Simulation summary

Within HSE06, Al2Ir2Ru2TiZr (space group #115) is found to have a net moment of 0.00 μB per atom.
Within r2SCAN, TlAuS (space group Pmma) is found to have a net moment of 0.00 μB per atom.